Calculations on the Sc₂Al₃Ge₂ (100) surface [C2/m, no. 12] (14.4 Å film) with HISS yield an electronic density of states near the Fermi level (within about 0.2 eV) of 0.293 states/eV per atom. With rVV10, we obtain for SrCdAsI [R-3m, no. 166] a lowest zone-centre optic mode frequency (negative when imaginary) of 26.66 cm⁻¹. Calculations on tin at the aluminum position in CuHg₂AlTe₄ [Pmn2₁, no. 31] (1 in 4) with SevenNet-0 (machine-learned potential) yield a substitution energy of 0.8 eV. Calculations on the MgCu₂SiSe₃Te (010) surface [Cm, no. 8] (16.3 Å film) with DFT-HSE06 yield an average distance from each atom to its closest neighbor of 2.376 Å, a height difference between the highest and lowest nuclei in the film of 16.33 Å and a minimum atomic pair distance r_min of 2.214 Å. With PET-OMat-S (machine-learned potential), we obtain for a neutral lanthanum-site vacancy (6-fold site) in La₅GaAl₂ [I4/mcm, no. 140] (32-atom cell, from the pure elements) a ΔE_f of 1.1 eV. Calculations on chlorine at the oxygen position (site 3 of 3) in Y₂ZrO₅ [C2/c, no. 15] (1 in 20) with MACE-MPA-0 (machine-learned potential) yield a substitution energy of 2.8 eV. With TM, we obtain for the TiIr₂ (100) surface [Cmmm, no. 65] (7.7 Å film) a WF of 4.8 eV. Calculations on bismuth at the magnesium position in MgIn₂SnAs₄ [I-42m, no. 121] (1 in 5) with DFT-r2SCAN yield a theoretical largest energy gap near the Fermi level of 0.457 eV and a theoretical electronic gap between occupied and empty levels of 0.000 eV. Calculations on a freestanding sheet of MnCo₂Se₆ [C2/m, no. 12] (2 layers) with rVV10 yield a cleaving energy of 0.6 J/m². With AM05, we obtain for RhNi₂Zn₃ [P4/mmm, no. 123] a theoretical bandgap of 0.0 eV. With HLE16, we obtain for a freestanding sheet of PbMnBr₄ [P2/m, no. 10] (1 layer) an EA of 5.3 eV. Calculations on the Ge₂Si (100) surface [C2, no. 5] (8.3 Å film, hydrogen-capped) with DFT (LDA) yield a theoretical bandgap of 1.6 eV.